Calculations on the (101̄1) face of Ni₃Cu₂ in R3̄m (slab thickness = 6.4 Å) with PBEsol+DMFT yield a largest lasting moment of a d shell in the paramagnet of 0.724 μB, a largest instantaneous moment of a d shell of 1.036 μB and a mass enhancement of the quasiparticles of 3.294. Calculations on Al substituting for Ga in Ti3Ga2O in P4132 (1 in 8) with PBEsol+DMFT yield a largest lasting moment of a d shell in the paramagnet of 0.122 μB and a largest instantaneous moment of a d shell of 1.592 μB. With PBEsol+DMFT, we obtain for the (100) face of FeRhCu₂ in I4̄m2 (slab thickness = 5.5 Å) a largest lasting moment of a d shell in the paramagnet of 2.858 μB and a largest instantaneous moment of a d shell of 2.974 μB. Calculations on the (110) face of Fe₄Al₃Si in P4/mmm (slab thickness = 7.9 Å) with PBEsol+DMFT yield a largest lasting moment of a d shell in the paramagnet of 1.513 μB, a largest instantaneous moment of a d shell of 2.093 μB and a mass enhancement of the quasiparticles of 2.515. Calculations on the V_{In}⁰ defect (site 2 of 2) in MnIn₂HfO₆ in R3 (simulation box of 40 atoms) with PBEsol+DMFT yield a largest lasting moment of a d shell in the paramagnet of 4.845 μB and a largest instantaneous moment of a d shell of 4.860 μB. Calculations on Ta₂CrFe₃ in R3̄m with PBEsol+DMFT yield a largest lasting moment of a d shell in the paramagnet of 0.733 μB and a largest instantaneous moment of a d shell of 2.076 μB. With PBEsol+DMFT, we obtain for the Ni_{Mg} defect (site 2 of 2) in dimagnesium silicate (Mg₂SiO₄) in P3̄m1 (1 out of 12) a largest lasting moment of a d shell in the paramagnet of 1.875 μB and a largest instantaneous moment of a d shell of 1.907 μB. With PBEsol+DMFT, we obtain for the Mn_{Al}⁰ defect in Al₂MnWO₈ in Cmmm (simulation box of 48 atoms) a largest lasting moment of a d shell in the paramagnet of 3.747 μB and a largest instantaneous moment of a d shell of 3.863 μB. Calculations on Sr₃HfFe₂O₉ in P3̄m1 with PBEsol+DMFT yield a largest lasting moment of a d shell in the paramagnet of 3.796 μB and a largest instantaneous moment of a d shell of 3.953 μB. Calculations on ZrMnGe in Pnma with PBEsol+DMFT yield a largest lasting moment of a d shell in the paramagnet of 2.121 μB and a largest instantaneous moment of a d shell of 2.754 μB. With PBEsol+DMFT, we obtain for Ta₂CrSe₄Te₂ in P3m1 (remark: not the ground state) a largest lasting moment of a d shell in the paramagnet of 1.096 μB and a largest instantaneous moment of a d shell of 2.415 μB. Calculations on the Al_{Fe} defect in FeAuZn in P4/nmm (1 out of 8) with PBEsol+DMFT yield a largest lasting moment of a d shell in the paramagnet of 1.976 μB and a largest instantaneous moment of a d shell of 2.404 μB. With PBEsol+DMFT, we obtain for the Sb_{Ni} defect in L12 Ni₃Ge (16.7% Sb doping) a largest lasting moment of a d shell in the paramagnet of 0.085 μB and a largest instantaneous moment of a d shell of 0.991 μB. With PBEsol+DMFT, we obtain for the (010) face of manganese gallium oxide (MnGa₂O₄) in C2/m (slab thickness = 7.5 Å) (remark: not the ground state) a largest lasting moment of a d shell in the paramagnet of 4.856 μB and a largest instantaneous moment of a d shell of 4.871 μB. Calculations on Fe substituting for Co (next to 8 Co and 4 Rh) in Rh4Co5 in I4/mmm (1 in 15) with PBEsol+DMFT yield a largest lasting moment of a d shell in the paramagnet of 2.193 μB and a largest instantaneous moment of a d shell of 2.608 μB. With PBEsol+DMFT, we obtain for the In_{Co} defect in L21 MnCo₂Si (12.5% In doping) a largest lasting moment of a d shell in the paramagnet of 3.275 μB and a largest instantaneous moment of a d shell of 3.473 μB. Calculations on MnNi₁₄As in P4/mmm with PBEsol+DMFT yield a largest lasting moment of a d shell in the paramagnet of 3.572 μB and a largest instantaneous moment of a d shell of 3.729 μB. Calculations on the Ta_{Hf} defect (site 2 of 2) in TiHf₂NbO₈ in Pmm2 (1 out of 4) with PBEsol+DMFT yield a largest lasting moment of a d shell in the paramagnet of 0.104 μB and a largest instantaneous moment of a d shell of 1.447 μB. Calculations on Cr2Ga2Se3S3 in Cm with PBEsol+DMFT yield a largest lasting moment of a d shell in the paramagnet of 3.189 μB and a largest instantaneous moment of a d shell of 3.393 μB. Calculations on TiCrC in P-62m with PBEsol+DMFT yield a largest lasting moment of a d shell in the paramagnet of 0.619 μB and a largest instantaneous moment of a d shell of 1.990 μB. With PBEsol+DMFT, we obtain for chromium gallium carbide MAX phase in P6₃/mmc a largest lasting moment of a d shell in the paramagnet of 0.370 μB and a largest instantaneous moment of a d shell of 1.948 μB. With PBEsol+DMFT, we obtain for CrSbSe in P2₁3 a largest lasting moment of a d shell in the paramagnet of 3.518 μB and a largest instantaneous moment of a d shell of 3.711 μB. Calculations on the (110) face of ScZrRuCo in P4mm (slab thickness = 4.5 Å) with PBEsol+DMFT yield a largest lasting moment of a d shell in the paramagnet of 0.267 μB, a largest instantaneous moment of a d shell of 1.470 μB and a mass enhancement of the quasiparticles of 1.203. Calculations on CaMo₂O₄ in Cmcm with PBEsol+DMFT yield a largest lasting moment of a d shell in the paramagnet of 0.486 μB and a largest instantaneous moment of a d shell of 1.691 μB.